First-principles data

formula & space group & case & functional & remark & result \\
\hline
aluminium nitride (AlN) & - & Mg-vacancy pair (Mg_Al–Va_N), in the q = +2 charge state & r2SCAN & such values missed their lab check, which had only other elements & initial-state Al 2p core-level shift (CLS) in binding energy vs. pristine bulk, mean over 2 atoms 2.9 Å from the defect centre 1.74 eV; Al 2p XPS binding energy shift from the pristine host (initial-state approximation, one atom 3.1 Å away from the defect center) 1.39 eV; initial-state Al 2p core-level shift (CLS) in binding energy vs. pristine bulk, mean over 2 atoms 3.2 Å from the defect centre 0.51 eV; initial-state Al 2p core-level shift (CLS) in binding energy vs. pristine bulk, mean over 2 atoms 3.6 Å from the defect centre 0.50 eV; initial-state Al 2p core-level shift (CLS) in binding energy vs. pristine bulk, mean over 2 atoms 3.8 Å from the defect centre 0.45 eV \\
α-Al2O3 & R-3c & Mg on Al's site next to a vacancy of O, charge +1 & r2SCAN & such values missed their lab check, which had only other elements & Al 2p XPS binding energy shift from the pristine host (initial-state approximation, one atom 2.4 Å away from the defect center) 0.55 eV; Al 2p XPS binding energy shift from the pristine host (initial-state approximation, one atom 2.8 Å away from the defect center) 0.74 eV; Al 2p XPS binding energy shift from the pristine host (initial-state approximation, one atom 2.9 Å away from the defect center) 0.70 eV; Al 2p XPS binding energy shift from the pristine host (initial-state approximation, one atom 3.1 Å away from the defect center) 0.17 eV \\
rhombohedral LaAlO3 & R-3c & F on O's site, charge +1 & r2SCAN & such values missed their lab check, which had only other elements & initial-state Al 2p core-level shift (CLS) in binding energy vs. pristine bulk, mean over 2 atoms 2.0 Å from the defect centre 0.37 eV; La 3d XPS binding energy shift from the pristine host (initial-state approximation, one atom 2.6 Å away from the defect center) 0.24 eV; La 3d XPS binding energy shift from the pristine host (initial-state approximation, one atom 2.7 Å away from the defect center) 0.14 eV; La 3d XPS binding energy shift from the pristine host (initial-state approximation, one atom 2.8 Å away from the defect center) 0.13 eV; La 3d XPS binding energy shift from the pristine host (initial-state approximation, one atom 2.9 Å away from the defect center) 0.07 eV \\